Calculated properties

According to rev-vdW-DF2//r²SCAN+rVV10, the reaction Ga(acnac)2* + F* + Hacnac(g) → Ga(acnac)3* + HF(g) (acnac = 4-iminopent-2-en-2-olate) at a top Ga atom (originally bonded to 5 F) on fivefold site of GaF$_3$(01-12) (2.01 nm² surface cell) (remark: not checked against measurements; a state may be metastable) has a reaction energy of the ligand's uptake of 0.21 eV. According to r²SCAN, an N vacancy with added H near the interface of Si3N4 on the polar faces of Al0.25Ga0.75N (1.2 Å into the amorphous Si3N4 from interface 1, the metal face, (0001), of Al0.25Ga0.75N against Si3N4) (remark: one site in one model; shallow levels aren't counted; the passivant doesn't stay bonded at the defect; its depth differs with its charge) has a stable charge with the Fermi level at the VBM of Al0.25Ga0.75N of 4 e and a stable charge with the Fermi level at the CBM of Al0.25Ga0.75N of 0.00 e. At the ωB97X-D3(BJ) level, an intermediate of the gas-phase reaction MoO2Br2 + Si(OH)3(Si(OH)3) → MoO2(Si(OH)3)Br + SiBr(OH)3 (singlet, whose only reacting bonds are the old Si-Si and the new Si-Br, off the path; second reactant: a molecular model of an oxygen vacancy, which is an Si-Si bond; surface modeled: silica) shows an entropy at 298 K and 1 bar relative to the separated reactants of -216.5 J/(mol K), a Mo-O distance (shortest additional bond between the two reactants) of 2.06 Å, a Mo-O Mayer bond order (shortest additional bond between the two reactants) of 0.53, a Mo-O distance (longest additional bond between the two reactants) of 2.54 Å, a Mo-O Mayer bond order (longest additional bond between the two reactants) of 0.21 and a total Hirshfeld charge on the first reactant's atoms of -0.15 e. At the transition-state theory on HSE06-D3(BJ)//r²SCAN+rVV10 with a CCSD(T) cluster correction level, the etch step (*O)SiF3 + Cl2(g) → *OCl + SiClF3(g) (Cl2 breaking the last Si-O back bond; once the site has reacted with 2 HF) on α-cristobalite SiO$_2$(101) with a surface NH$_2$ density of 4.9 nm⁻² (1.63 nm² surface cell) (remark: r2SCAN+rVV10 missed its lab check on barriers; a lower path may exist; the surface is metastable, as it has a lower form) shows a log10 of the rate of crossing the barrier in s⁻¹ (from the gas at 1 Torr, per free site, 25 °C) of -54.4, a log10 of the rate of crossing the barrier in s⁻¹ (from the gas at 1 Torr, per free site, 250 °C) of -30.2, a log10 of the rate of crossing the barrier in s⁻¹ (from the gas at 1 Torr, per free site, 600 °C) of -17.2, a log10 of the rate constant of crossing the barrier in s⁻¹ (from the adsorbed state, 25 °C) of -50.9, a log10 of the rate constant of crossing the barrier in s⁻¹ (from the adsorbed state, 250 °C) of -23.8 and a log10 of the rate constant of crossing the barrier in s⁻¹ (from the adsorbed state, 600 °C) of -9.4. At the LDA level, Ruddlesden-Popper Ba4Hf3O10 ((001) film at 0% biaxial strain, space group I4/mmm, the ideal Ruddlesden-Popper cell's axes a ≤ b, single domain at 0 K and fixed strain) (remark: not checked against measurements; its symmetry isn't settled) shows a permittivity between fields of ±1 MV/cm (normal to the film) of 25.7, a polarization induced by 1 MV/cm (normal to the film) of 2.18 μC/cm² and an energy density stored at 1 MV/cm (normal to the film) of 1.09 J/cm³. According to PBE0-D3(BJ) on r²SCAN+rVV10 geometries, the reaction Ta-N + CH3OH → Ta-OCH3 + H-N of one molecule with one Ta-N bond in amorphous Ta$_3$N$_5$ network (at one 2.11 Å bond chosen for a low-lying TS, where the attacked Ta has 6 N neighbors and the leaving N has 4 Ta, at 95°, 119° and 148° to the bond) (remark: not checked against measurements; a learned potential made the glass; other bonds change too; the search is unsure in glasses with a metal) has an energy of the molecule beside the bond before it reacts (relative to the free gas and the empty glass) of 0.27 eV. At the G0W0@ωB97X-D3(BJ)//ωB97X-D3(BJ) level, gaseous AlH(CF3) (name: hydrido(trifluoromethyl)aluminium) (remark: not checked against measurements) shows a binding energy of occupied level 1 (counted from the highest, with levels of like energy grouped) of 8.9 eV, a binding energy of occupied level 2 (counted from the highest, with levels of like energy grouped) of 11.4 eV, a binding energy of occupied level 3 (counted from the highest, with levels of like energy grouped) of 11.8 eV, a binding energy of occupied level 4 (counted from the highest, with levels of like energy grouped) of 13.8 eV, a binding energy of occupied level 5 (counted from the highest, with levels of like energy grouped) of 14.5 eV and a binding energy of occupied level 6 (counted from the highest, with levels of like energy grouped) of 14.9 eV. At the r²SCAN+rVV10 level, a single Cu adatom on monolayer h-BN under 1.5% of biaxial tension (remark: this method missed its lab check on barriers) shows a hopping diffusion barrier in the easiest direction of 0.149 eV. According to PBEsol, B diffusion along the Σ19 (116)[1-10] symmetric tilt grain boundary in bcc W (remark: the same calculation in r2SCAN missed its lab check; may depend on the cell's width) has a migration barrier of the interstitial B (along [33-1]) of 3.68 eV. At the transition-state theory on HSE06//r²SCAN+rVV10 with r²SCAN+rVV10's prefactor level, a single Ir adatom on monolayer WS2 (remark: the same calculation in r2SCAN+rVV10 missed its lab check on barriers) shows a rate per path of hopping in the easiest direction (25 °C) of 0.0018 s⁻¹, a rate per path of hopping in the easiest direction (100 °C) of 2.6 s⁻¹, a rate per path of hopping in the easiest direction (250 °C) of 11000 s⁻¹ and a rate per path of hopping in the easiest direction (400 °C) of 1.1e+06 s⁻¹. According to DD-PBE0 on HSE06 geometries, Ni on Al's site in wurtzite AlN (P63mc) (charge -2, spin 1/2, about Cs symmetry, nucleus: Ni with 4 N at 2.06 to 2.18 Å, part of the defect and with the most spin) (remark: transition-metal guests' couplings missed their lab check; the orbital term is left out, and may be large) has an axial ⁶¹Ni hyperfine coupling b (A∥ = a + 2b) of -80.1 MHz. At the level of a mean-field microkinetic model on r²SCAN+rVV10//rev-vdW-DF2 (worse than guessing on published processes), thermal ALD of TiSi from the precursor Ti(C$_6$H$_6$)$_2$ with Si$_2$Cl$_6$ as second and H$_2$ as third reactant on Si-terminated TiSi(210) (axes b < c < a) (doses: 10 Pa for 2 s then 100 Pa for 10 s then 100 Pa for 10 s, with 5 s purges) (remark: this model missed its lab check; the model has no sink for the precursor's carbon, so any that stays limits growth; some by-products' volatility is assumed; no growth of TiSi, with solid SiC favoured; that may be false, as this functional puts deposition too far uphill) shows a net Si growth per cycle (100 °C) of 0.00 atoms/nm² and a net Ti growth per cycle (100 °C) of 0.00 atoms/nm². According to RPBE, diffusion of the interstitial Al along the Σ3 (111)[1-10] symmetric tilt grain boundary in rock-salt TiN (remark: not checked against measurements) has a segregation energy from the same defect in bulk TiN (negative if bound) of -0.16 eV. At the LAK with a full core hole on r²SCAN geometries level, an O atom (neighbours Ga at 1.89 Å (which has 4 O), Zn at 1.89 Å (3 O), Zn at 2.01 Å (4 O), Zn at 2.06 Å (4 O)) in amorphous Ga-Zn oxide (Ga:Zn = 1:5) (defect-free, quenched sample 2, 1 eV broadening, energy scale calibrated to ZnO's measured peak) (remark: not checked against measurements; a learned potential made the glass) shows a peak cross-section of the O K-edge absorption (1st of 3 peaks) of 1.06 Mb, a peak cross-section of the O K-edge absorption (2nd of 3 peaks) of 1.01 Mb and a peak cross-section of the O K-edge absorption (3rd of 3 peaks) of 0.59 Mb. At the r²SCAN on HSE06 geometries level, the (Nb$_\text{Zr}$–Sc$_\text{Zr}$) defect complex in monoclinic ZrO$_2$ (P2$_1$/c) (charge +1, spin 1/2, about C1 symmetry, nucleus: Zr with 7 O at 2.04 to 2.27 Å, 2.18 Å from the atom with the most spin) (remark: a lower, rearranged state exists) shows a net spin on the atom (in its Voronoi cell) of -0.014 electrons. At the r²SCAN level, dissolved Zn in orthorhombic MoN (Pnma) (Δμ$_i$ ≤ 0 and vacancy E$_f$ ≥ 0 as the only bounds on the rich limits, no limits from other compounds) (remark: not checked against measurements; the perfect host can distort, which makes this less sure; this route is in doubt) shows an equilibrium activation energy of diffusion as an interstitial, from its most stable site (Mo-rich) of 7.83 eV and an equilibrium activation energy of diffusion as an interstitial, from its most stable site (N-rich) of 8.85 eV.